Simulation summary

Calculations on C₁₄H₁₅IO₄S in P-1 with r2SCAN yield a r2SCAN band gap before spin-orbit correction of 3.60 eV. With r2SCAN+U shifted to the HSE06 gap, we obtain for Ba₃Fe₂O₈Ti in Ama2 a n (E ∥ a, λ = 589 nm) of 2.24, a refractive index n along [010] at λ = 589 nm of 2.21 and a refractive index for 589 nm light polarised parallel to the c-axis of 2.21. With r2SCAN, we obtain for RhTa₆W in Pm-3 a ΔEf of -0.19 eV atom⁻¹. Calculations on MnPt6In in P4/mmm with r2SCAN yield a Mn 3d partial density of states at the Fermi level per eV per Mn atom of 0.23, a Pt 5d partial density of states at the Fermi level per eV per Pt atom of 0.86, an In 5s partial density of states at the Fermi level per eV per In atom of 0.12 and an In 5p partial density of states at the Fermi level per eV per In atom of 0.12. With r2SCAN, we obtain for Cu₄Ge₂Sr in Cmmm an imaginary part of the dielectric constant due to interband transitions at 0.5 eV of 25, an imaginary part of the dielectric constant due to interband transitions at 0.75 eV of 20, an imaginary part of the dielectric constant due to interband transitions at 1 eV of 13, an imaginary part of the dielectric constant due to interband transitions at 1.25 eV of 18, an imaginary part of the dielectric constant due to interband transitions at 1.5 eV of 15 and an imaginary part of the dielectric constant due to interband transitions at 2 eV of 12. Calculations on CsCmSe₂ in R-3m with r2SCAN+rVV10 yield an electron effective mass in the ab plane of 0.49 m_e and an electron effective mass along the c axis of 0.64 m_e. With r2SCAN+rVV10, we obtain for Cs5PdAs2 in P63/mmc an average QTAIM atomic volume of Cs of 40.1 Å³, an average QTAIM atomic volume of Pd of 30.9 Å³ and an average QTAIM atomic volume of As of 45.1 Å³. Calculations on AlCu₂Pt₆ in P4₂/mnm with r2SCAN yield an average net Bader charge per Pt atom of -0.51 e, an average net Bader charge per Cu atom of 0.41 e and an average net Bader charge per Al atom of 2.25 e. With r2SCAN, we obtain for CrCu₄Sn in F-43m an absorption cross section per unit volume of a small sphere in water from 400 to 700 nm of 14 μm²/μm³ and an absorption cross section per unit volume of a small sphere in water from 700 to 1350 nm of 3.1 μm²/μm³. With r2SCAN, we obtain for CaLa₃Ni₈ in R3m an absorption cross section per unit volume of a small sphere in water from 400 to 700 nm of 13 μm²/μm³ and an absorption cross section per unit volume of a small sphere in water from 700 to 1350 nm of 4.2 μm²/μm³. With r2SCAN, we obtain for In2Ga7 in P-31m a ΔEf of 0.10 eV atom⁻¹. With r2SCAN, we obtain for InY₂Zn₁₆ in R3m an electronic density of states at the Fermi level N(EF) of 0.18 per eV per atom. Calculations on Rh₂Si₂Tm in I4/mmm with r2SCAN yield a Tm 5d partial density of states at the Fermi level per eV per Tm atom of 0.64, a Rh 4d partial density of states at the Fermi level per eV per Rh atom of 0.39 and a Si 3p partial density of states at the Fermi level per eV per Si atom of 0.24. With r2SCAN, we obtain for ZrCu2P2 in Cmcm an average net Bader charge per Zr atom of 1.75 e, an average net Bader charge per Cu atom of 0.06 e and an average net Bader charge per P atom of -0.94 e. Calculations on Pd₂Sn₃Y₃ in P-62m with r2SCAN yield a nearest-neighbour Pd–Sn distance of 2.89 angstrom and a nearest-neighbour Y–Pd distance of 2.99 angstrom. With r2SCAN+U, we obtain for K₂LaO₁₂Pu₃ in C2/m an energy separation between the spin-up and spin-down valence band maxima of 0.57 eV and a CBM offset between the two spin channels of 0.14 eV. With r2SCAN, we obtain for Co₄MgTb in F-43m a magnetic moment at the terbium sites with 4f moments omitted of -0.26 μB, a magnetic moment at the magnesium sites with 4f moments omitted of -0.10 μB and a magnetic moment at the cobalt sites with 4f moments omitted of 1.71 μB. Calculations on Rh₄Si₄Sr₃ in I-43m with r2SCAN yield an imaginary part of the dielectric constant due to interband transitions at 3 eV of 9.6 and an imaginary part of the dielectric constant due to interband transitions at 5 eV of 6.7. Calculations on CdO₆PuRb₂ in Fm-3m with r2SCAN yield a number of 4p electrons per rubidium atom in filled states of 5.9, a Rb 4p-band center vs. EF (occupied states) of -8.65 eV, a number of 4d electrons per cadmium atom in filled states of 9.9, a Cd 4d-band center vs. EF (occupied states) of -6.79 eV, a number of 6d electrons per plutonium atom in filled states of 1.7 and a Pu 6d-band center vs. EF (occupied states) of -3.20 eV. Calculations on Ce₃Cl₄O₄Pu in P4mm with r2SCAN+U yield an electron effective mass mn* (density of states) of 3.0 m_e, an effective conduction band density of states (300 K) of 1.3e+20 cm^-3, an energy offset of the next same-spin conduction band of 0.10 eV, an absolute energy difference between the majority- and minority-spin conduction band edges of 1.10 eV, a mh* of 25 m_e and a density-of-states mass md* for holes of 12 m_e. With r2SCAN, we obtain for ScZr2P2 in P4/mbm an unscreened Drude plasma energy of 1.99 eV, a minimum unscreened plasma energy over polarizations of 1.45 eV, a lowest plasmon energy ħω_pl of 18.34 eV, a solar absorptivity of the opaque material of 49 %, a light transmittance τv of a 10 nm layer of 26 % and a bandwidth of hyperbolic dispersion of 0.00 eV. Calculations on Fe₂NbNi₈ in C2/m with r2SCAN yield an electronic density of states at the Fermi level N(EF) of 0.82 per eV per atom. With r2SCAN, we obtain for F₆SbTlZn in P3 an electron band mass of 0.87 m_e. Calculations on Ag₃AuHf₄ in P4mm with r2SCAN yield an elastic stiffness C11 of 237 GPa, an elastic stiffness C12 of 56.3 GPa, an elastic stiffness C13 of 112 GPa, an elastic stiffness C33 of 174 GPa, an elastic stiffness C44 of 78.4 GPa and an elastic stiffness C66 of 34.6 GPa.